Computed values

Task: estimate the DFT-PBEsol result for FeLaO₉Ru₂Sr₂ (space group P-3m1).
Answer: magnetization M 0.6 μB per atom

Task: estimate the DFT (LDA) result for AuRh₂Ti₃ (space group P4/mmm).
Answer: magnetization M 0.0 μB per atom

Q: What does TPSS give for La2Mn2O3Te2 (space group I4/mmm) (-0.8% biaxial strain in the (100) plane)?
A: The magnetization M is 0.0 μB per atom.

Q: What does DFT (LDA) give for AlCo₂NiPt₂ (space group P4mm)?
A: The magnetization M is 0.5 μB per atom.

Q: What does DFT-HSE06 give for CrMo₂Ru₆Si₃ (space group Immm) (remark: doubtful: the cell isn't fully relaxed)?
A: The magnetization M is 0.5 μB per atom.

Q: What does DFT-r2SCAN give for AlFe₂Ge (space group Fm-3m)?
A: The magnetization M is 0.1 μB per atom.

Task: estimate the DFT-PBEsol result for Co₅Pd (space group P-3m1) (at 10 GPa).
Answer: magnetization M 1.4 μB per atom

Task: estimate the DFT (LDA) result for CoFePt₄Ta₂ (space group Cmmm).
Answer: magnetization M 0.4 μB per atom

Task: estimate the RS-DDH result for Cs2MnCl4Br2 (space group I4/mmm).
Answer: magnetization M 0.3 μB per atom

Task: estimate the DFT-r2SCAN result for GeNiO₃ (space group R3c) (remark: not the ground state).
Answer: magnetization M 0.4 μB per atom

Q: What does DFT-PBEsol give for Ba₂IrO₆Pd (space group Fm-3m) (on the lattice of Ba2IrNiO6)?
A: The magnetization M is 0.3 μB per atom.

Q: What does DFT-PBEsol give for MnPd₃ (space group R-3m)?
A: The magnetization M is 1.1 μB per atom.

In the lab, BiFeO3 (perovskite) shows a saturation moment per atom of 0.01 μB (in a saturating field, 5 K, weak ferromagnetism of canted antiferromagnet, epitaxial film, SQUID magnetometry).
Q: What does DFT-r2SCAN give for R-phase BiFeO₃ (-2% biaxial strain in the (10-10) plane)?
A: The magnetization M is 0.0 μB per atom.

Q: What does rVV10 give for RhRu (space group Pm-3m)?
A: The magnetization M is 0.6 μB per atom.

Task: estimate the LDA (VWN) result for FeNbPdPt (space group I-4m2).
Answer: magnetization M 0.5 μB per atom

Task: estimate the DFT (LDA) result for F₄Tl₂V (space group I4/mmm).
Answer: magnetization M 0.4 μB per atom

Task: estimate the DFT-r2SCAN result for AuNi₄ (space group R-3m) (at 2 GPa).
Answer: magnetization M 0.6 μB per atom

Task: estimate the LDA (VWN) result for CrIr₃ (space group Pm-3m) (-1.5% biaxial strain in the (110) plane).
Answer: magnetization M 0.3 μB per atom

Task: estimate the HLE17 result for AlFeLa₂O₆ (space group I4/m) (-1.5% biaxial strain in the (001) plane) (remark: not the ground state).
Answer: magnetization M 0.5 μB per atom

Task: estimate the SCAN result for MgCo2Al3 (space group P4/mmm) (on the lattice of MgRu2Al3).
Answer: magnetization M 0.2 μB per atom

Q: What does optB88-vdW give for CaMnRhSi₂ (space group I-4m2)?
A: The magnetization M is 0.4 μB per atom.

Q: What does TM give for F₆NO₂Pt (space group Cmmm) (at 1 GPa)?
A: The magnetization M is 0.1 μB per atom.

In the lab, unstrained GeMn3 (D0_22, I4/mmm) shows a saturation moment per atom of 0.23 μB (298 K, composition Mn3.4Ge).
Q: What does LDA (VWN) give for hexagonal GeMn₃ (-1.5% uniaxial strain along [0001])?
A: The magnetization M is 1.6 μB per atom.

Q: What does vdW-DF-cx give for CrFeMn₂Ti₂ (space group C2/m) (remark: doubtful)?
A: The magnetization M is 0.4 μB per atom.